Simulation summary

compound; space group; functional; formation enthalpy [eV/atom]
Ba2GdInSe5; Cmc21; DFT-r2SCAN; -1.9